According to vdW-DF-cx, Ge substituting for Sc in rock-salt ScSe in Fm-3m (1 in 16) (remark: doubtful: it includes the strain energy of another functional's geometry) has a substitution energy of 3.43 eV.
At the PBEsol level, the (100) surface of U2Co2Sn in P4/mbm (3.6 Å film) shows a mean distance to the nearest neighbour of 2.446 Å, a distance between the film's outermost nuclei of 2.522 Å and a shortest distance between two atoms of 2.430 Å.
According to PBEsol, a (110)-oriented Ca1 Sc1 Se2 surface in P4/mmm, No. 123 (8.4 Å thin film) has a surface energy of 0.43 J/m².
According to r2SCAN, a (001)-oriented C2 N1 Ti8 surface in C2/m, No. 12 (4.5 Å thin film) has a surface energy of 2.01 J/m².
At the rev-vdW-DF2 level, Ca2 Ga4 In1 Pt3 in P-4m2, No. 115 shows a density of states within about 0.4 eV of the Fermi level of 0.451 states/eV per atom.
According to MACE-MPA-0 (machine-learned potential), BaCaAu2 in P4/mmm has an elastic constant C44 of 14.98 GPa, a Poisson's ratio (Hill average) of 0.289, a longitudinal speed of sound in a polycrystal of 2.625 km/s, a transverse speed of sound in a polycrystal of 1.431 km/s and an elastic Debye temperature of 155.8 K.
At the HSE06 level, B1 Ge3 V5 in P63/mcm, No. 193 shows a density of states within about 0.4 eV of the Fermi level of 0.468 states/eV per atom.
According to BLYP, B_i⁰ in Rh7 W1 in Fm-3m, No. 225 (32-site supercell) has a density of states within about 0.4 eV of the Fermi level of 1.088 states/eV per atom.
According to r2SCAN, Sn substituting for Pb in pyrite-type PbO2 in Pa-3 (1 in 16) has a lattice constant a of 5.349 Å, a mean distance from the doped site to its 6 nearest neighbours of 2.094 Å and a change in volume per atom of -0.969 %.
According to HISS, a (101)-oriented Fe2 Ru1 Zr3 surface in P4/mmm, No. 123 (6.0 Å thin film) has a density of states within about 0.2 eV of the Fermi level of 0.360 states/eV per atom, a spin polarisation near the Fermi level of -16.80 % and a largest spin moment on one atom of 2.804 μB.
According to r2SCAN, a (100)-oriented Co3 Fe2 Ni2 surface in C2/m, No. 12 (7.7 Å thin film) has a density of states within about 0.2 eV of the Fermi level of 0.680 states/eV per atom, a spin polarisation near the Fermi level of -63.44 % and a largest spin moment on one atom of 3.233 μB.
At the LDA level, NiAs-type CoS in P63/mmc shows a density of states within about 0.2 eV of the Fermi level of 0.844 states/eV per atom and a mean Fermi velocity of 3.170 10⁵ m/s.
According to r2SCAN, a (100)-oriented Pb4 S1 Se3 surface in P21/m, No. 11 (8.6 Å thin film) has an electron affinity of 3.30 eV.
According to r2SCAN+SOC, Ag7 Au2 in C2/m, No. 12 has an energy of formation of -0.03 eV per atom.
According to WC, the (100) surface of Cu2AlTeSe2 in Cmc21 (11.8 Å film) has a calculated band gap of 0.00 eV.
According to LDA, He_i⁰ in Cl6 Nb1 Rb2 in Fm-3m, No. 225 (36-site supercell) has a density of states within about 0.4 eV of the Fermi level of 0.762 states/eV per atom.